DFT results

HfZrO4 (hafnium zirconate) in Pc, oxygen self-interstitial, overall spin moment 0 μB when the defect charge is +2, 1 μB when it is +1, metastable arrangement when it is +1 | DD-r2SCAN (remark: one charge is never the lowest (negative U); the carrier changes its orbital on the way; from an extrapolated curve; such barriers missed their lab check, and real ones can be far lower) | non-radiative electron-capture barrier by Marcus theory, starting from charge state +2: 0.13 eV
amorphous Si40O70 cell representing SiOₓ at x = 1.75, reaction Si-O + H2 → Si-H + H-O of one molecule with one Si-O bond, avg. over 3 typical bond sites | PBE0-D3(BJ) on r2SCAN+rVV10 geometries (remark: the same calculation in r2SCAN+rVV10 missed its lab check on reaction energies; the glass is a bond-switching model) | net reaction energy E_rxn (reference: molecule in vacuum and empty glass matrix, negative values favorable): 1.63 eV
C in Fd-3m, Se on C's site, charge -1, spin 1/2, about Cs symmetry, nucleus: C with 4 C at 1.51 to 1.55 Å, 3.78 Å from the atom with the most spin, mean of 2 alike | PBEsol on HSE06 geometries (remark: this charge is never the stable one; probably depends on the cell's size) | isotropic HFCC for ¹³C: 23.3 MHz | dipolar ¹³C hyperfine coupling constant T (A∥ = a_iso + 2T): 0.85 MHz | Voronoi spin population of the atom: 0.011 electrons
Ti-doped tetragonal Hf0.5Zr0.5O2 (P42/nmc) with 12.5% of the cation sites substituted, ε_xx = ε_yy = -2% referred to the polar phase's (111) plane, this phase's own lowest-energy orientation, one SQS realization, Hf14Zr14Ti4O64 | r²SCAN (remark: the same calculation in r2SCAN+rVV10 missed its lab check; the tetragonal cell is distorted, and is tetragonal only on average) | energy difference from the polar Pca2_1 film, E − E_film(Pca2_1): -0.8 meV per formula unit
2H-MoS2 in P63/mmc, Cl on S's site next to Re on Mo's site, 2H polytype, at the measured lattice, charge 0, atom: Re with 5 S at 2.31 to 2.38 Å, part of the defect | r²SCAN | ground-state partial charge on rhenium from Bader analysis: 0.85 e
non-crystalline In–Ga–Zn oxide with [In]:[Ga]:[Zn] = 2:3:1, O atom (bonded to 2 Ga and 1 Zn; 3.35 Å from the defect) at interstitial H (charge -1; as H on metal; nearest metals Zn at 1.7 Å, Ga at 2.0 Å, In at 2.2 Å, In at 2.3 Å and Zn at 2.9 Å) | LAK on r2SCAN geometries (remark: such values missed their lab check; a learned potential made the glass; usually not the lowest form at this charge) | nuclear quadrupole coupling constant C_Q of ¹⁷O: 4.30 MHz
BeSe (beryllium selenide) in F-43m | r²SCAN | a: 5.167 angstrom [lab value: a = 5.139 Å (sphalerite, 298 K)]
amorphous In-Zn-O with In:Zn = 1:3, O atom (bonded to 2 In and 2 Zn; 3.89 Å from the defect) at an O vacancy holding two H (charge +2; as one H on metal and a hydroxyl; the missing O was bonded to 3 In and 1 Zn; nearest metals Zn at 1.7 Å, In at 2.0 Å, In at 2.6 Å, In at 3.0 Å and In at 3.6 Å) | r²SCAN (remark: such values missed their lab check; a learned potential made the glass) | nuclear quadrupole coupling constant C_Q of ¹⁷O: 1.84 MHz | quadrupolar asymmetry: 0.43
Zn on Al's site near the interface of amorphous Al2O3 on amorphous InGaZn4O7, 1.9 Å into the amorphous Al2O3 from interface 2, at a site bonded to 5 O | HSE06 (remark: one site in one model; this method missed its lab check) | Fermi contact coupling of 17O at the atom carrying the most spin, charge state 0: -38.0 MHz
Si(100)-(2×1), with one H on each dimer atom, reaction Si-H* + ZrI4 → Si-ZrI3* + HI (ligand exchange on a hydrogen-ended surface), 1.18 nm² cell | transition-state theory on r2SCAN+rVV10 (remark: not checked against measurements) | log10 of the first-order rate constant in s⁻¹ for barrier crossing from the adsorbed state at 300 °C: -1.5 | log10 of the first-order rate constant in s⁻¹ for barrier crossing from the adsorbed state at 400 °C: 0.6
aqueous cleavage of the Ge-O bond of Ge(GeH3)2(OH)-OGeH3 (a cluster model of germanium's native oxide) by F⁻, associative pathway, 3 additional explicit waters, etchant concentration 1 mol/L | ωB97M-V/SMD//B3LYP-D4 (remark: this method missed its lab check) | gas-phase electronic energy component of the Gibbs free energy of activation at 25 °C: -71.6 kJ/mol | solvation contribution to the Gibbs free energy of activation (implicit solvent, 25 °C): 81.7 kJ/mol | zero-point energy contribution to the Gibbs free energy of activation at 25 °C: 3.1 kJ/mol | thermal enthalpy correction to ΔG‡ (excluding ZPE) at 25 °C: -5.5 kJ/mol | −TΔ‡S (25 °C): 69.3 kJ/mol
monoclinic zirconium oxide, chlorine dopant on an oxygen site complexed with a lanthanum dopant on a zirconium site, charge +1, spin 1/2, on the O site with 3 Zr at a mean 2.09 Å, about C1 symmetry, nucleus: Zr with 7 O at 2.06 to 2.26 Å, 2.26 Å from the atom with the most spin | HSE06 (remark: this charge is never the stable one) | quadrupolar coupling constant of ⁹¹Zr: -32.4 MHz | η_EFG: 0.33 | Voronoi spin population of the atom: -0.007 electrons | N_s↑ − N_s↓ in the atom's PAW sphere: -0.002 electrons | net p-electron spin within the atom's projector augmented-wave sphere: -0.001 electrons | d-projected spin magnetization within the atom's PAW sphere: -0.005 electrons
rearranged form of amorphous Al2O3 with F, then modified (O replaced by 2 F: 0.9 per nm²), recoil ejection of AlF2 from the surface, kick along the outward normal to the group AlF2 as a whole, which has 2 Al-O bonds to the surface and whose Al lies 1.32 Å below the highest atom, 1.11 nm² cell at 0 K, one trajectory after a recoil of 15.64 eV | r2SCAN molecular dynamics (remark: a learned potential made the glass) | force on AlF2 at 67.79 fs (positive back toward the surface): 4.09 eV/Å | force on AlF2 at 86.89 fs (positive back toward the surface): 3.30 eV/Å | force on AlF2 at 113.53 fs (positive back toward the surface): 1.18 eV/Å
cation-codoped polar orthorhombic ZrO2 containing Ba (3.12% of cation sites) and W (3.12% of cation sites), cell and ions relaxed to zero stress, single Zr30BaWO64 SQS cell | r2SCAN+rVV10 | density ρ: 6.159 g/cm^3 | effective polar phonon wavenumber: 287 cm⁻¹
Ta substituting for Co at the coincidence interface of Si-terminated CoSi2(111) with Ta-terminated WC-type TaN(0001), solute on an Co site, 1.4 Å from the interface, 0.86 nm²/solute, 7:12 matched surface cells, rotated 10.9°, TaN strained by -2.2%/-2.2% | r²SCAN (remark: not checked against measurements; an idealized interface, with no sites tried inside the TaN) | segregation energy from its most stable form, off the lattice sites beside an empty Co site, in bulk CoSi2 (negative if bound): -1.06 eV
non-crystalline In–Ga–Zn oxide with [In]:[Ga]:[Zn] = 1:2:1, Ga atom (with a share of the trapped electrons; neighbours O at 1.88, 1.89 and 1.92 Å; nearest metal Zn at 2.35 Å; 3.81 Å from the defect) at interstitial H (charge -1; as a hydroxyl; nearest metals Ga at 2.2 Å, Zn at 2.4 Å, Zn at 2.5 Å, Ga at 2.5 Å and Zn at 2.6 Å) | LAK on r2SCAN geometries (remark: such values missed their lab check; a learned potential made the glass; metals trap two of the electrons, and in HSE06 such forms are almost never as stable as charge +1; includes a lasting rearrangement of the glass) | NQCC C_Q for Ga-71: -21.9 MHz | quadrupolar asymmetry: 0.46